First-principles data

HSE06 ΔSCF on r2SCAN+rVV10 geometries run on rutile SnO2(110) hydroxylated to 4.7 terminal OH and 4.7 bridging OH per nm², surface Sn atom (bonded to 5 O, and to O of the adsorbate; 2.0 Å below the adsorbate-free surface's top heavy atom) beside the adsorbed product of the step OH* + CF3COOH → O2CCF3* + H2O, surface coverage 0.78 nm⁻² (remark: its lab check passed, but had no case like this; the product may have lower forms) finished: tin 3d5/2 core-electron binding energy shift (ΔCEBE) from the same level in the substrate = 0.30 eV
r²SCAN run on Ga2O3 in the amorphous state, Ga atom (bonded to 4 O; 3.90 Å from the defect) at an O vacancy (charge +2; the missing O was bonded to 3 Ga; nearest metals Ga at 1.6 Å, Ga at 2.0 Å, Ga at 2.1 Å, Ga at 3.6 Å and Ga at 3.6 Å) (remark: not checked against measurements; a learned potential made the glass; includes a lasting rearrangement of the glass; without the cell's charged background, about 0.2 eV higher per unit of positive charge; with the core hole its sign may differ) finished: initial-state Ga 1s core-level shift (CLS) from the mean Ga binding energy in the defect-free film = 0.57 eV, initial-state Ga 1s core-level binding energy shift relative to the same atom in the defect-free structure = 0.01 eV
r²SCAN run on amorphous GaZnO_x (Ga/Zn = 5/1), Ga atom (bonded to 4 O; 3.96 Å from the defect) at an O vacancy holding two H (charge +2; as one H on metal and a hydroxyl; the missing O was bonded to 2 Ga and 1 Zn; nearest metals Ga at 1.8 Å, Ga at 2.1 Å, Zn at 2.5 Å, Ga at 2.9 Å and Ga at 3.1 Å) (remark: not checked against measurements; a learned potential made the glass; without the cell's charged background, about 0.2 eV higher per unit of positive charge; with the core hole its sign may differ) finished: initial-state Ga 1s core-level shift (CLS) from the mean Ga binding energy in the defect-free film = -0.15 eV, initial-state Ga 1s core-level binding energy shift relative to the same atom in the defect-free structure = 0.11 eV
r2SCAN+rVV10 run on clean W(110), band of the C-H stretch of CH bonded to two C and two W (mixed with the C-H stretch of CH bonded to two C and W; 2 modes per cell) at the reacting site after the step RuCp2 → Ru(C5H5)* + C5H5*, 1.1 nm² supercell (remark: such values missed their lab check in r2SCAN+rVV10; the product may have lower forms) finished: harmonic wavenumber of the lowest mode in the band = 3148 cm^-1, harmonic wavenumber of the highest mode in the band = 3179 cm^-1
PBEsol on r2SCAN geometries run on TaC in Fm-3m, Rh on C's site, rich limits set by the pure elements or spontaneous vacancies, ignoring other compounds (remark: not checked against measurements) finished: solution energy of Rh under Ta-rich conditions, relative to bulk Rh = 3.66 eV, solution energy of Rh under C-rich conditions, relative to bulk Rh = 4.09 eV
r2SCAN+rVV10//rev-vdW-DF2 run on reaction Rh(CH2CHCHCH2)(Cp)* + O* → Rh(Cp)* + CH2CHCHCH2O* on Rh(211) precovered with 7.9 O per nm², 1.78 nm² surface supercell (remark: the same calculation in rev-vdW-DF2 missed its lab check on clean surfaces' barriers; the layer rearranges into a higher form than its reference, and a lower one may exist; the slab's lower magnetic state isn't used) finished: reaction barrier referenced to the separately adsorbed reactants = 2.16 eV
rev-vdW-DF2 run on substitutional Sc on a top-layer Ti site of the Si/Ti-terminated C54 TiSi2(131) surface, cell edges a₀ < b₀ < c₀ (remark: this method missed its lab check on pure metals) finished: substitution energy E_sub (Sc on the Ti site, elemental solid reference states) = -0.49 eV, ΔE_seg (this site minus the equivalent site at 4.6 Å depth) = -1.14 eV
PBEsol on HSE06 geometries run on wurtzite zinc(II) oxide, Ir_{Zn} defect, charge +2, spin 1/2, about Cs symmetry, nucleus: Ir with 5 O at 1.92 to 2.07 Å, part of the defect and with the most spin (remark: sensitive to the k-mesh) finished: ∫(ρ↑ − ρ↓) dV over the atom's Voronoi cell = 0.445 electrons
r2SCAN+rVV10 on r2SCAN geometries run on excess Ru atom in non-crystalline AlN, cell average, taking the minimum-energy configuration from each cell (remark: not checked against measurements; a learned potential made the glass) finished: (+2/+1) double donor level above the valence band = 0.51 eV
HISS run on sphalerite (zinc sulphide), Co_{Zn} defect, spin state with total moment 3 μB for defect charge 0 and 2 μB for defect charge -1 (remark: this method missed its lab check) finished: acceptor ionization energy (0/-1) = 3.34 eV, (0/-1) acceptor level below the conduction band = 0.59 eV
PBEsol ΔSCF on r2SCAN+rVV10 geometries run on bare GaAs(110), C atom (bonded to H, 2 C and Zr; one of 5 alike) of intact adsorbed ZrCp(NMe2)3, coverage 0.74 per nm² (remark: not checked against measurements) finished: core-level C 1s binding-energy shift relative to C bonded to H, 2 C and Zr in gaseous ZrCp(NMe2)3 = -0.16 eV
r2SCAN+rVV10 run on o-ZrO2 (Pca2₁, polar) with 3.12% of O sites vacant and uncompensated, (001) film at -2% biaxial strain, Zr32O62 cell, lowest unconstrained path found for polarization reversal in 32 formula units finished: saddle-point volume per cation site = 32.92 Å³, calculated electronic band gap (at the transition state) = 1.8 eV
transition-state theory on r2SCAN+rVV10 run on α-quartz SiO2(10-10) with 7.6 vicinal silanols per nm², etch step (*O)Si(OH)3 + H2O(g) → *OH + Si(OH)4(g) (H2O breaking the last Si-O back bond, with a neighbouring group of the surface as the proton's relay; once the site has reacted with 2 H2O), 1.31 nm² supercell (remark: this method missed its lab check on barriers) finished: log₁₀[r(1 Torr, 250 °C)/s⁻¹] for reaction from the gas phase (r per free site) = -9.4, log₁₀[r(1 Torr, 600 °C)/s⁻¹] for reaction from the gas phase (r per free site) = -5.2, log10(k/s⁻¹) for barrier crossing from the adsorbed state at 25 °C = -18.7, log10(k/s⁻¹) for barrier crossing from the adsorbed state at 250 °C = -5.3, log10(k/s⁻¹) for barrier crossing from the adsorbed state at 600 °C = 1.7
HSE run on an O vacancy with added N near the interface of amorphous HfO2 on amorphous Al2O3, 0.1 Å into the amorphous Al2O3 from interface 1 (remark: one site in one model) finished: net spin polarization N↑ − N↓ in charge state +4 = 1 Bohr magnetons, shortest bond distance from the N atom, to a neighbouring O, charge state +4 = 1.289 Å, IAO charge of the N atom, charge state +4 = 0.10 e, Hirshfeld spin moment of the N atom carrying the most spin, charge state +4 = 0.49 Bohr magnetons
HSE run on zircon-type ZrSiO4, V_{O}-Al_{Si} associate, charge +2, spin 1/2, about C1 symmetry, nucleus: Zr with 8 O at 2.11 to 2.31 Å, 2.18 Å from the atom with the most spin (remark: the isotropic part is numerically unsure by about 3 MHz; the isotropic part lacks core polarization) finished: a_iso(⁹¹Zr) = 11.4 MHz
r2SCAN+rVV10 on r2SCAN geometries run on a-SiOₓ with x = 1.5 and one extra Rh atom, q = +1, midgap Fermi level, mean over the most stable site in each supercell (remark: not checked against measurements; the glass is a bond-switching model; the glass settled further in some cells) finished: solution energy referenced to bulk Rh = 1.79 eV, dissolution energy with respect to a free Rh atom = -4.00 eV